Simulation summary

Within DFT (PBEsol), the vanadium niobium carbide V2Nb4C3 in P-3m1, #164 (remark: without LO-TO splitting) is found to have a highest phonon wavenumber at q = 0 (without LO–TO splitting) of 658 cm^-1.